{"compound": "isolated Sb⁰–Bi⁰ atom pair", "system": "lowest-lying state found, measured from the free-atom dissociation limit", "method": "scalar-relativistic LDA", "remark": "not checked against measurements; lacks spin-orbit coupling, which matters here", "two-body interaction energy at 1.2 Å separation [eV]": 151.5, "two-body interaction energy at 1.3 Å separation [eV]": 98.37, "two-body interaction energy at 1.4 Å separation [eV]": 64.15, "two-body interaction energy at 1.5 Å separation [eV]": 41.65, "two-body interaction energy at 1.6 Å separation [eV]": 26.57, "two-body interaction energy at 1.8 Å separation [eV]": 9.249}
{"compound": "isolated He⁰–Ga⁰ atom pair", "system": "lowest-lying state found, measured from the free-atom dissociation limit", "method": "scalar-relativistic Hartree-Fock", "remark": "not checked against measurements", "two-body interaction energy at 0.3 Å separation [eV]": 521.9, "two-body interaction energy at 0.35 Å separation [eV]": 355.6, "two-body interaction energy at 0.4 Å separation [eV]": 253.3, "two-body interaction energy at 0.45 Å separation [eV]": 187.3, "two-body interaction energy at 0.5 Å separation [eV]": 142.4, "two-body interaction energy at 0.6 Å separation [eV]": 86.40}
{"compound": "an isolated pair of neutral B and Zr atoms", "system": "lowest electronic state found, relative to the separate atoms", "method": "scalar-relativistic r²SCAN", "remark": "not checked against measurements; r2SCAN's free Zr atom has a configuration that isn't the lowest in CCSD(T)", "two-body interaction energy at 0.7 Å separation [eV]": 161.8, "two-body interaction energy at 0.8 Å separation [eV]": 98.47, "two-body interaction energy at 0.9 Å separation [eV]": 59.19, "two-body interaction energy at 1 Å separation [eV]": 35.35, "two-body interaction energy at 1.1 Å separation [eV]": 21.03, "two-body interaction energy at 1.2 Å separation [eV]": 11.94}
{"compound": "isolated F⁰–Hg⁰ atom pair", "system": "lowest-lying state found, measured from the free-atom dissociation limit", "method": "scalar-relativistic CCSD(T)", "remark": "not checked against measurements", "two-body interaction energy at 0.25 Å separation [eV]": 6960.8, "two-body interaction energy at 0.3 Å separation [eV]": 4474.9, "two-body interaction energy at 0.35 Å separation [eV]": 3007.1, "two-body interaction energy at 0.4 Å separation [eV]": 2103.5, "two-body interaction energy at 0.45 Å separation [eV]": 1512.5, "two-body interaction energy at 0.5 Å separation [eV]": 1105.3}
{"compound": "an isolated pair of neutral Hf and Au atoms", "system": "lowest electronic state found, relative to the separate atoms", "method": "scalar-relativistic ωB97M-V", "remark": "not checked against measurements; lacks spin-orbit coupling, which matters here", "two-body interaction energy at 1.1 Å separation [eV]": 184.4, "two-body interaction energy at 1.2 Å separation [eV]": 115.7, "two-body interaction energy at 1.3 Å separation [eV]": 73.22, "two-body interaction energy at 1.4 Å separation [eV]": 46.50, "two-body interaction energy at 1.5 Å separation [eV]": 29.27, "two-body interaction energy at 1.6 Å separation [eV]": 18.14}
{"compound": "isolated He⁰–Nb⁰ atom pair", "system": "lowest-lying state found, measured from the free-atom dissociation limit", "method": "scalar-relativistic MP2", "remark": "not checked against measurements", "two-body interaction energy at 0.07 Å separation [eV]": 9746.5, "two-body interaction energy at 0.1 Å separation [eV]": 5695.8, "two-body interaction energy at 0.125 Å separation [eV]": 3945.8, "two-body interaction energy at 0.15 Å separation [eV]": 2858.9, "two-body interaction energy at 0.2 Å separation [eV]": 1661.3, "two-body interaction energy at 0.25 Å separation [eV]": 1073.7}
{"compound": "an isolated pair of neutral Li and Ge atoms", "system": "lowest electronic state found, relative to the separate atoms", "method": "scalar-relativistic ωB97M-V", "remark": "not checked against measurements", "two-body interaction energy at 0.3 Å separation [eV]": 794.7, "two-body interaction energy at 0.35 Å separation [eV]": 552.4, "two-body interaction energy at 0.4 Å separation [eV]": 401.5, "two-body interaction energy at 0.45 Å separation [eV]": 300.4, "two-body interaction energy at 0.5 Å separation [eV]": 227.9, "two-body interaction energy at 0.6 Å separation [eV]": 132.9}
{"compound": "an isolated pair of neutral Mg and In atoms", "system": "lowest electronic state found, relative to the separate atoms", "method": "scalar-relativistic LDA", "remark": "not checked against measurements", "two-body interaction energy at 1.1 Å separation [eV]": 64.89, "two-body interaction energy at 1.2 Å separation [eV]": 42.55, "two-body interaction energy at 1.3 Å separation [eV]": 28.65, "two-body interaction energy at 1.4 Å separation [eV]": 19.75, "two-body interaction energy at 1.5 Å separation [eV]": 13.85, "two-body interaction energy at 1.6 Å separation [eV]": 9.826}
{"compound": "isolated B⁰–Nb⁰ atom pair", "system": "lowest-lying state found, measured from the free-atom dissociation limit", "method": "scalar-relativistic r²SCAN", "remark": "not checked against measurements", "two-body interaction energy at 0.4 Å separation [eV]": 856.6, "two-body interaction energy at 0.45 Å separation [eV]": 619.1, "two-body interaction energy at 0.5 Å separation [eV]": 458.6, "two-body interaction energy at 0.6 Å separation [eV]": 266.5, "two-body interaction energy at 0.7 Å separation [eV]": 160.4, "two-body interaction energy at 0.8 Å separation [eV]": 96.20}
{"compound": "isolated B⁰–Pd⁰ atom pair", "system": "lowest-lying state found, measured from the free-atom dissociation limit", "method": "scalar-relativistic PBE0", "remark": "not checked against measurements", "two-body interaction energy at 0.9 Å separation [eV]": 51.27, "two-body interaction energy at 1 Å separation [eV]": 27.99, "two-body interaction energy at 1.1 Å separation [eV]": 14.54, "two-body interaction energy at 1.2 Å separation [eV]": 6.620, "two-body interaction energy at 1.3 Å separation [eV]": 1.901, "two-body interaction energy at 1.4 Å separation [eV]": -0.896}
{"compound": "isolated Cr⁰–Pt⁰ atom pair", "system": "lowest-lying state found, measured from the free-atom dissociation limit", "method": "scalar-relativistic r²SCAN", "remark": "not checked against measurements", "two-body interaction energy at 0.3 Å separation [eV]": 10340.7, "two-body interaction energy at 0.35 Å separation [eV]": 6881.7, "two-body interaction energy at 0.4 Å separation [eV]": 4679.7, "two-body interaction energy at 0.45 Å separation [eV]": 3278.1, "two-body interaction energy at 0.5 Å separation [eV]": 2362.7, "two-body interaction energy at 0.6 Å separation [eV]": 1292.7}
{"compound": "isolated H⁰–Mg⁰ atom pair", "system": "lowest-lying state found, measured from the free-atom dissociation limit", "method": "scalar-relativistic LDA", "remark": "not checked against measurements", "two-body interaction energy at 0.05 Å separation [eV]": 2542.0, "two-body interaction energy at 0.07 Å separation [eV]": 1641.4, "two-body interaction energy at 0.1 Å separation [eV]": 997.6, "two-body interaction energy at 0.125 Å separation [eV]": 710.7, "two-body interaction energy at 0.15 Å separation [eV]": 527.0, "two-body interaction energy at 0.2 Å separation [eV]": 312.8}
{"compound": "isolated Nb⁰–Bi⁰ atom pair", "system": "lowest-lying state found, measured from the free-atom dissociation limit", "method": "scalar-relativistic PBE0", "remark": "not checked against measurements", "two-body interaction energy at 0.9 Å separation [eV]": 469.6, "two-body interaction energy at 1 Å separation [eV]": 299.7}
{"compound": "isolated Mg⁰–Rb⁰ atom pair", "system": "lowest-lying state found, measured from the free-atom dissociation limit", "method": "scalar-relativistic r²SCAN", "remark": "not checked against measurements", "two-body interaction energy at 1.1 Å separation [eV]": 67.39, "two-body interaction energy at 1.2 Å separation [eV]": 48.29, "two-body interaction energy at 1.3 Å separation [eV]": 34.59, "two-body interaction energy at 1.4 Å separation [eV]": 24.84, "two-body interaction energy at 1.5 Å separation [eV]": 17.99, "two-body interaction energy at 1.6 Å separation [eV]": 13.22}
{"compound": "isolated Fe⁰–Ga⁰ atom pair", "system": "lowest-lying state found, measured from the free-atom dissociation limit", "method": "scalar-relativistic Hartree-Fock", "remark": "not checked against measurements", "two-body interaction energy at 0.25 Å separation [eV]": 8522.6, "two-body interaction energy at 0.3 Å separation [eV]": 5530.7, "two-body interaction energy at 0.35 Å separation [eV]": 3800.4, "two-body interaction energy at 0.4 Å separation [eV]": 2593.5, "two-body interaction energy at 0.45 Å separation [eV]": 1780.3, "two-body interaction energy at 0.5 Å separation [eV]": 1255.8}
{"compound": "isolated Sr⁰–In⁰ atom pair", "system": "lowest-lying state found, measured from the free-atom dissociation limit", "method": "scalar-relativistic MP2", "remark": "not checked against measurements", "two-body interaction energy at 0.4 Å separation [eV]": 5267.6, "two-body interaction energy at 0.45 Å separation [eV]": 3720.2, "two-body interaction energy at 0.5 Å separation [eV]": 2715.9, "two-body interaction energy at 0.6 Å separation [eV]": 1562.8, "two-body interaction energy at 0.7 Å separation [eV]": 944.0, "two-body interaction energy at 0.8 Å separation [eV]": 570.2}
{"compound": "isolated Ne⁰–Al⁰ atom pair", "system": "lowest-lying state found, measured from the free-atom dissociation limit", "method": "scalar-relativistic r²SCAN", "remark": "not checked against measurements", "two-body interaction energy at 0.1 Å separation [eV]": 9782.3, "two-body interaction energy at 0.15 Å separation [eV]": 5085.8, "two-body interaction energy at 0.2 Å separation [eV]": 3059.7, "two-body interaction energy at 0.25 Å separation [eV]": 1957.5, "two-body interaction energy at 0.3 Å separation [eV]": 1298.8, "two-body interaction energy at 0.35 Å separation [eV]": 891.9}
{"compound": "isolated B⁰–Se⁰ atom pair", "system": "lowest-lying state found, measured from the free-atom dissociation limit", "method": "scalar-relativistic r²SCAN", "remark": "not checked against measurements", "two-body interaction energy at 0.1 Å separation [eV]": 11781.3, "two-body interaction energy at 0.125 Å separation [eV]": 8149.4, "two-body interaction energy at 0.15 Å separation [eV]": 5880.7, "two-body interaction energy at 0.2 Å separation [eV]": 3349.9, "two-body interaction energy at 0.25 Å separation [eV]": 2105.6, "two-body interaction energy at 0.3 Å separation [eV]": 1430.3}
{"compound": "isolated Mg⁰–Cu⁰ atom pair", "system": "lowest-lying state found, measured from the free-atom dissociation limit", "method": "scalar-relativistic CCSD(T)", "remark": "not checked against measurements", "two-body interaction energy at 1.6 Å separation [eV]": 3.805, "two-body interaction energy at 1.8 Å separation [eV]": 1.194, "two-body interaction energy at 2 Å separation [eV]": -0.061, "two-body interaction energy at 2.2 Å separation [eV]": -0.600}
{"compound": "an isolated pair of neutral Br and Pd atoms", "system": "lowest electronic state found, relative to the separate atoms", "method": "scalar-relativistic MP2", "remark": "not checked against measurements; less sure, as one determinant describes the pair poorly", "two-body interaction energy at 0.5 Å separation [eV]": 2361.8}
{"compound": "isolated Na⁰–K⁰ atom pair", "system": "lowest-lying state found, measured from the free-atom dissociation limit", "method": "scalar-relativistic CCSD(T)", "remark": "not checked against measurements", "two-body interaction energy at 1.5 Å separation [eV]": 9.942, "two-body interaction energy at 1.6 Å separation [eV]": 6.860, "two-body interaction energy at 1.8 Å separation [eV]": 3.355, "two-body interaction energy at 2 Å separation [eV]": 1.682, "two-body interaction energy at 2.2 Å separation [eV]": 0.795, "two-body interaction energy at 2.4 Å separation [eV]": 0.257}
{"compound": "isolated K⁰–Au⁰ atom pair", "system": "lowest-lying state found, measured from the free-atom dissociation limit", "method": "scalar-relativistic MP2", "remark": "not checked against measurements", "two-body interaction energy at 1 Å separation [eV]": 154.7, "two-body interaction energy at 1.1 Å separation [eV]": 99.52, "two-body interaction energy at 1.2 Å separation [eV]": 64.76, "two-body interaction energy at 1.3 Å separation [eV]": 42.23, "two-body interaction energy at 1.4 Å separation [eV]": 27.44, "two-body interaction energy at 1.5 Å separation [eV]": 17.70}
{"compound": "isolated Tc⁰–Rh⁰ atom pair", "system": "lowest-lying state found, measured from the free-atom dissociation limit", "method": "scalar-relativistic ωB97M-V", "remark": "not checked against measurements", "two-body interaction energy at 0.7 Å separation [eV]": 931.2, "two-body interaction energy at 0.8 Å separation [eV]": 539.0, "two-body interaction energy at 0.9 Å separation [eV]": 313.7, "two-body interaction energy at 1 Å separation [eV]": 186.1, "two-body interaction energy at 1.1 Å separation [eV]": 111.3, "two-body interaction energy at 1.2 Å separation [eV]": 66.08}
{"compound": "isolated Ru⁰–Os⁰ atom pair", "system": "lowest-lying state found, measured from the free-atom dissociation limit", "method": "scalar-relativistic CCSD(T)", "remark": "not checked against measurements; less sure, as one determinant describes the pair poorly", "two-body interaction energy at 0.4 Å separation [eV]": 7588.9}
{"compound": "isolated As⁰–I⁰ atom pair", "system": "lowest-lying state found, measured from the free-atom dissociation limit", "method": "scalar-relativistic r²SCAN", "remark": "not checked against measurements", "two-body interaction energy at 2.2 Å separation [eV]": -1.784, "two-body interaction energy at 2.4 Å separation [eV]": -2.463}
{"compound": "isolated Hg⁰–Tl⁰ atom pair", "system": "lowest-lying state found, measured from the free-atom dissociation limit", "method": "scalar-relativistic PBE0", "remark": "not checked against measurements; lacks spin-orbit coupling, which matters here", "two-body interaction energy at 1.2 Å separation [eV]": 173.0, "two-body interaction energy at 1.3 Å separation [eV]": 114.6, "two-body interaction energy at 1.4 Å separation [eV]": 75.70, "two-body interaction energy at 1.5 Å separation [eV]": 50.29, "two-body interaction energy at 1.6 Å separation [eV]": 33.06, "two-body interaction energy at 1.8 Å separation [eV]": 14.17}
{"compound": "isolated Se⁰–Pb⁰ atom pair", "system": "lowest-lying state found, measured from the free-atom dissociation limit", "method": "scalar-relativistic LDA", "remark": "not checked against measurements", "two-body interaction energy at 0.35 Å separation [eV]": 9542.5, "two-body interaction energy at 0.4 Å separation [eV]": 6593.1, "two-body interaction energy at 0.45 Å separation [eV]": 4653.2, "two-body interaction energy at 0.5 Å separation [eV]": 3314.0, "two-body interaction energy at 0.6 Å separation [eV]": 1776.7, "two-body interaction energy at 0.7 Å separation [eV]": 1030.0}
{"compound": "isolated Al⁰–Re⁰ atom pair", "system": "lowest-lying state found, measured from the free-atom dissociation limit", "method": "scalar-relativistic PBE0", "remark": "not checked against measurements", "two-body interaction energy at 0.6 Å separation [eV]": 767.5, "two-body interaction energy at 0.7 Å separation [eV]": 451.8, "two-body interaction energy at 0.8 Å separation [eV]": 280.9}
{"compound": "isolated He⁰–Mn⁰ atom pair", "system": "lowest-lying state found, measured from the free-atom dissociation limit", "method": "scalar-relativistic PBE0", "remark": "not checked against measurements", "two-body interaction energy at 3.25 Å separation [eV]": 0.034}
{"compound": "an isolated pair of neutral Kr and Au atoms", "system": "lowest electronic state found, relative to the separate atoms", "method": "scalar-relativistic r²SCAN", "remark": "not checked against measurements", "two-body interaction energy at 0.35 Å separation [eV]": 9699.7, "two-body interaction energy at 0.4 Å separation [eV]": 6691.4, "two-body interaction energy at 0.45 Å separation [eV]": 4717.5, "two-body interaction energy at 0.5 Å separation [eV]": 3353.8, "two-body interaction energy at 0.6 Å separation [eV]": 1789.1, "two-body interaction energy at 0.7 Å separation [eV]": 1035.7}
{"compound": "an isolated pair of neutral Br and La atoms", "system": "lowest electronic state found, relative to the separate atoms", "method": "scalar-relativistic r²SCAN", "remark": "not checked against measurements; r2SCAN's free La atom has a configuration that isn't the lowest in CCSD(T)", "two-body interaction energy at 1.1 Å separation [eV]": 162.5, "two-body interaction energy at 1.2 Å separation [eV]": 111.7, "two-body interaction energy at 1.3 Å separation [eV]": 76.63, "two-body interaction energy at 1.4 Å separation [eV]": 51.96, "two-body interaction energy at 1.5 Å separation [eV]": 34.93, "two-body interaction energy at 1.6 Å separation [eV]": 22.72}
{"compound": "an isolated pair of neutral Hf and Ir atoms", "system": "lowest electronic state found, relative to the separate atoms", "method": "scalar-relativistic LDA", "remark": "not checked against measurements", "two-body interaction energy at 0.45 Å separation [eV]": 7316.1, "two-body interaction energy at 0.5 Å separation [eV]": 5140.5, "two-body interaction energy at 0.6 Å separation [eV]": 2593.6, "two-body interaction energy at 0.7 Å separation [eV]": 1398.8, "two-body interaction energy at 0.8 Å separation [eV]": 788.1, "two-body interaction energy at 0.9 Å separation [eV]": 454.6}